First-principles data

We ran r²SCAN on the F-43m GaAs host with carbon incorporated at 1.56% of the gallium lattice positions (3.4×10²⁰ cm⁻³) (ordered doping, neutral -43m-symmetry centers, lattice parameters constrained to those of the undoped r2SCAN crystal) (remark: not checked against measurements) and found that its mean bond distance between the carbon atom and its first neighbours is 2.158 Å, its C off-center displacement is 0.00 Å and its average distance from the original host atom to its nearest neighbors before substitution is 2.454 Å. When the F-43m GaAs host with carbon incorporated at 3.12% of the arsenic lattice positions (6.9×10²⁰ cm⁻³) (ordered doping, neutral -43m-symmetry centers, lattice parameters constrained to those of the undoped r2SCAN crystal) is calculated with r²SCAN (remark: not checked against measurements), the mean bond distance between the carbon atom and its first neighbours is 2.055 Å, the C off-center displacement is 0.00 Å and the average distance from the original host atom to its nearest neighbors before substitution is 2.454 Å. When the F-43m SiGe host with carbon incorporated at 1.56% of the silicon lattice positions (3.7×10²⁰ cm⁻³) (ordered alloy phase, neutral dopant superlattice, r2SCAN cell parameters of the undoped host, -43m symmetry at the dopant) is calculated with r²SCAN (remark: not checked against measurements), the mean bond distance between the carbon atom and its first neighbours is 2.113 Å, the C off-center displacement is 0.00 Å and the average distance from the original host atom to its nearest neighbors before substitution is 2.402 Å.